r²SCAN gives Ga<sub>12</sub>IrLa<sub>2</sub> (space group P4/nbm) a N_5d(E<sub>F</sub>) of La in states/(eV·La atom) of 0.24, a N_4f(E<sub>F</sub>) of La in states/(eV·La atom) of 0.087, a N_5d(E<sub>F</sub>) of Ir in states/(eV·Ir atom) of 0.20, a N_4s(E<sub>F</sub>) of Ga in states/(eV·Ga atom) of 0.028 and a N_4p(E<sub>F</sub>) of Ga in states/(eV·Ga atom) of 0.15.